| Formula | Symmetry | Method | Result |
|---|---|---|---|
| Sc₂ZnHfO₆ | No. 146 | DFT (PBEsol) | electron band mass 1.46 m_0 |
| BePbZnCdS₄ | No. 82 | PET-OMat-S (machine-learned potential) | highest phonon frequency at q = 0 for the cell used in the calculation 480.4 1/cm |